First-principles data

When the reaction Ru(C6H6)(tmm)* → Ru(cyclo[CCHCHCHCHCH])(tmm)* + H* on Ru(0001) precovered with 7.5 NH per nm² (1.59 nm² cell, tmm: trimethylenemethane) is calculated with harmonic transition-state theory on optB88-vdW//rev-vdW-DF2 (remark: the same calculation in rev-vdW-DF2 missed its lab check on clean surfaces' barriers; the layer has a lower arrangement that the search missed; the barrier may be too high, as the path starts above the reactants' lowest state; any barrier to entering the layer is left out; may be too fast, as any rise to the separated fragments isn't counted), the log10 of the reaction probability per collision from the gas (300 °C, if the layer doesn't block it) is -1.3.
When the splitting of surface-bound N₂H₄ into 2 surface-bound NH₂ fragments on the (211) face of rhodium already carrying 2.8 CH₂CHCH₂ per square nanometer (simulation cell of 1.07 nm² in the surface plane) is calculated with harmonic transition-state theory on r2SCAN+rVV10//rev-vdW-DF2 (remark: the same calculation in rev-vdW-DF2 missed its lab check on clean surfaces' barriers; any barrier to entering the layer is left out; the slab's lower magnetic state isn't used), the log10 of the reaction probability per collision from the gas (300 °C, if the layer doesn't block it) is 0.0.
We ran harmonic transition-state theory on r2SCAN+rVV10//rev-vdW-DF2 on the reaction MoCp2Cl2* → Mo(cyclo[CCHCHCHCH])CpCl2* + H* on Mo(110) precovered with 11.4 O per nm² (simulation cell of 1.75 nm² in the surface plane) (remark: the same calculation in rev-vdW-DF2 missed its lab check on clean surfaces' barriers; the layer has a lower arrangement that the search missed; the layer rearranges into a higher form than its reference, and a lower one may exist; any barrier to entering the layer is left out; may be too fast, as any rise to the separated fragments isn't counted) and found that its log10 of the reaction probability per collision from the gas (300 °C, if the layer doesn't block it) is 0.0.
When *CH₃OH → *CH₂OH + *H on Ir(111) predosed with chlorine to 7.8 atoms nm⁻² (simulation cell of 1.03 nm² in the surface plane) is calculated with harmonic transition-state theory on RPBE//rev-vdW-DF2 (remark: the barrier may be too high, as the path starts above the reactants' lowest state; the layer rearranges into a higher form than its reference, and a lower one may exist; the search may have missed a lower arrangement of the layer), the log10 of the reaction probability per collision from the gas (300 °C, if the layer doesn't block it) is -16.6.